Calculated properties

- Zn8S5Se3 in #156: DFT (PBEsol) compression modulus 73 GPa
- delafossite CuAlO2 in R-3m, +1.6% biaxial strain in the (0001) plane, other dimensions held: DFT (PBEsol) effective mass of electrons 0.67 m_e
- SiGe in #164: DFT-LDA lowest q = 0 optical phonon frequency ν_opt (minus sign if imaginary) 64.05 cm^-1
- monoclinic InSe in C2/m, +2.25% biaxial strain in the (010) plane, other dimensions held: DFT-LDA calculated direct gap E_g,dir 0.887 eV; vs lab value: unstrained InSe (layered): smallest direct gap = 1.42 eV (optical)
- TaPtS4 in #10: DFT-LDA total DOS at the Fermi energy 0.631 states/eV per atom
- Hg2STe in #156: Stillinger-Weber (force field) mean atomic volume 29.0 Å3/atom
- Fe2Co5 in I4/mmm: DFT-LDA (remark: doubtful) net spin moment 0.30 μB per atom
- 4H-ZnS in P63mc, -1.6% biaxial strain in the (0001) plane: DFT (PBEsol) out-of-plane strain ε_⊥ for the (0001) orientation 1.040 %